compound  space group  theory  result
Ag3I6MnO18  P-1, triclinic  r2SCAN  formation enthalpy -0.46 eV per atom
HfMnCo2  Fm-3m  r2SCAN  minimum Hf–Co interatomic distance 2.62 angstrom; minimum Mn–Co interatomic distance 2.62 angstrom
Hf2PdZr  P4/mmm, tetragonal  r2SCAN  optical reflectivity R at 450 nm 55 %; optical reflectivity R at 550 nm 63 %; optical reflectivity R at 633 nm 67 %; optical reflectivity R at 650 nm 67 %
Pt2Cu5  C2/m  r2SCAN  Im ε_inter at ħω = 3 eV 10; Im ε_inter at ħω = 5 eV 5.0
AuPt2Zn2  P4/mbm, tetragonal  r2SCAN  Im ε_inter at ħω = 0.5 eV 51; Im ε_inter at ħω = 0.75 eV 32; Im ε_inter at ħω = 1 eV 28; Im ε_inter at ħω = 1.25 eV 19; Im ε_inter at ħω = 1.5 eV 17; Im ε_inter at ħω = 2 eV 14
IrNb2Ru  P4/mmm, tetragonal  r2SCAN  minimum Nb–Ir interatomic distance 2.77 angstrom; minimum Nb–Ru interatomic distance 2.77 angstrom
Sr2Ca2Zn  I4/mmm  r2SCAN  minimum Ca–Zn interatomic distance 3.24 angstrom; nearest-neighbour spacing d(Sr–Sr) 3.88 angstrom
HgNaO4Os  Cmcm, orthorhombic  r2SCAN+rVV10  me* 3.90 mₑ
F6Hg2Tc  P-1, triclinic  r2SCAN  minimum Tc–F interatomic distance 1.93 angstrom; minimum Hg–F interatomic distance 2.22 angstrom
B2CeNiRu2  Cmmm, orthorhombic  r2SCAN  ωp 3.37 eV; root-mean-square Fermi velocity 2.95 ×10⁵ m/s; product of resistivity and mean free path 16.7 ×10⁻¹⁶ Ω m²; smallest intraband plasma frequency 2.93 eV; Drude plasma energy (maximum over directions) 3.86 eV; ρλ along the most favorable axis 11.7 ×10⁻¹⁶ Ω m²
BrCl5Tl6  C2/m, monoclinic  r2SCAN+rVV10  energy separation between the two highest valence bands 0.55 eV
BaK2PaTe4  P2/m, monoclinic  r2SCAN+rVV10  EFG Vzz (Ba) 4.56 ×10²¹ V/m²; ηQ(Ba) 0.93; magnitude of the Ba quadrupole coupling constant 26.0 MHz; highest nuclear quadrupole resonance frequency of barium 14.8 MHz
Ag2F6In  P21/c, monoclinic  r2SCAN  average Bader volume of Ag 17.6 Å³; average Bader volume of In 11.3 Å³; average Bader volume of F 15.3 Å³
BaCl8Na2Pu  P2/m, monoclinic  r2SCAN+U  net magnetic moment μ 0.33 μB/atom
BBa2Ge2Ir2  C2/m, monoclinic  r2SCAN  average Bader volume of Ba 27.2 Å³; average Bader volume of Ir 25.7 Å³; average Bader volume of Ge 23.8 Å³; average Bader volume of B 11.0 Å³
CaLaSi2  Pmc21  r2SCAN  nearest-neighbour spacing d(Si–Si) 2.47 angstrom; minimum Ca–Si interatomic distance 3.13 angstrom; minimum La–Si interatomic distance 3.13 angstrom
NdCu4Ag  F-43m  r2SCAN  unscreened Drude plasma frequency ħω_p 3.23 eV; lowest-energy plasmon 10.18 eV; quasi-static Q_LSPR (−ε1/ε2) at 633 nm 0.20; total solar absorptance of an opaque surface 38 %; luminous transmittance T_lum for a 10 nm thin film 25 %; avg. Im ε_inter for λ from 800 to 2500 nm 41
Bi3Ca4La2O2  I4/mmm, tetragonal  r2SCAN+rVV10  minimum La–O interatomic distance 2.35 angstrom; minimum Ca–O interatomic distance 2.43 angstrom; minimum Ca–Bi interatomic distance 3.20 angstrom; minimum La–Bi interatomic distance 3.39 angstrom
KLaPuBr6  P-31c  r2SCAN+rVV10  magnitude of the Pu spin magnetic moment with spin-orbit coupling 5.25 Bohr magnetons; net spin magnetic moment including spin–orbit interaction 5.85 μB per formula unit
La6MgCo2  Immm  r2SCAN  La-5d N(EF) per eV per La atom 1.11; La-4f N(EF) per eV per La atom 0.11; Co-3d N(EF) per eV per Co atom 0.65
AuCa2NRh  P4/mmm, tetragonal  r2SCAN  bulk modulus K 88 GPa
Ag2La3Y  Pmc21, orthorhombic  r2SCAN  average Bader volume of La 28.3 Å³; average Bader volume of Y 22.7 Å³; average Bader volume of Ag 36.7 Å³
Ag3Ga12Zn  P4/mmm, tetragonal  r2SCAN  Ag-4d N(EF) per eV per Ag atom 0.070; Zn-3d N(EF) per eV per Zn atom 0.011; Ga-4s N(EF) per eV per Ga atom 0.13; Ga-4p N(EF) per eV per Ga atom 0.28
PdRhZn6  P4/mmm, tetragonal  r2SCAN  unscreened Drude plasma frequency ħω_p 7.31 eV; lowest bare plasma energy over all polarisations 7.14 eV; lowest-energy plasmon 14.27 eV; quasi-static Q_LSPR (−ε1/ε2) at 633 nm 1.4; total solar absorptance of an opaque surface 28 %; luminous transmittance T_lum for a 10 nm thin film 50 %